DFT results

HSE predicts that the fluorine-yttrium pair (F_{O}–Y_{Ti}) in anatase (titanium dioxide) has a net spin moment (charge +1) of 1 μB and a net spin moment (charge 0) of 0 μB.
r²SCAN predicts that the (010) Nb3 Sc2 Si4 surface (No. 62) (top layer Si, then Sc) has an outer atoms move out from slab middle (Si) of -0.06 Å.
HSE predicts that titanium replacing tantalum (Ti_{Ta}) in aluminum tantalate (No. 109) (remark: further charges may be stable) has a transition level above valence band (-1/-2) of 4.01 eV and a transition level below conduction band (-1/-2) of 0.26 eV.
r²SCAN predicts that the (001) paracostibite cobalt antimony sulfide surface (top layer Sb, then Co) has a surface energy of 0.92 J/m².
r2SCAN+rVV10 gives Ag2CdP2S6 (C2/c) a theoretical layer band gap of 2.48 eV.
r²SCAN predicts that Cs(UO2)2(C2O4)2(OH)·H2O (No. 11) has an energy above hull of 52 meV/atom, a cohesive energy of 5.64 eV/atom, a density of 4.07 g/cm³ and a formation energy with spin-orbit coupling of -1.947 eV/atom.
r2SCAN with HSE06 band edges gives O vacancy in Sm(IO3)3 (P21/c) (site 4e at 0.23 0.21 0.83) (remark: further charges may be stable; 4f levels left out) a transition level above valence band (+2/+1) of 1.69 eV, a transition level below conduction band (+2/+1) of 3.30 eV, a transition level above valence band (+1/0) of 2.08 eV and a transition level below conduction band (+1/0) of 2.91 eV.
r2SCAN with HSE06 band edges gives interstitial H in BeO (P42/mnm) a transition level above valence band (+1/-1) of 5.55 eV and a transition level below conduction band (+1/-1) of 3.59 eV.
r²SCAN predicts that the (001) surface of AgMn(PO4)2 (C2/m) (ending in half a plane of Ag over O) has a surface energy of 0.54 J/m².
r²SCAN gives an isolated Sn solute atom in Nb1 P1 Ru1 (No. 62) (remark: it replaces P; with a chemical potential of -2.17 eV for the replaced atom) a heat of solution from its element of 1.18 eV.
r²SCAN predicts that Sn and Ta on each other's sites in Ta3Sn (Pm-3n) (charge: 0) has an energy to exchange two nearby atoms of 0.48 eV.
r²SCAN gives the (101) N5 Zr8 surface (No. 115) (top layer Zr2N, then Zr2N2) a work function of 2.81 eV.
HSE gives the boron-lithium pair (B_{Ga}–Li_{Ga}) in wurtzite gallium nitride (remark: the host may rearrange around B_Ga–Li_Ga(+2)) a binding energy (positive if they attract) (B_Ga(+1) + Li_Ga(+1) → B_Ga–Li_Ga(+2)) of 0.96 eV.
r²SCAN gives a neutral scandium monovacancy (V_{Sc}) in In4 Rh2 Sc5 (No. 55) (site 2a at 0 0 0, Sc-rich) a unrelaxed formation energy of 1.82 eV and a change of net moment of 0.0 μB.
HSE predicts that interstitial S in BiCu3S3 (P212121) (remark: further charges may be stable) has a transition level above valence band (0/-2) of 1.34 eV and a transition level below conduction band (0/-2) of 0.37 eV.
HSE gives magnesium replacing aluminum (Mg_{Al}) in Al2 Ge1 Se1 (No. 122) a transition level above valence band (+1/0) of 0.34 eV, a transition level below conduction band (+1/0) of 1.47 eV, a transition level above valence band (0/-1) of 0.73 eV and a transition level below conduction band (0/-1) of 1.08 eV.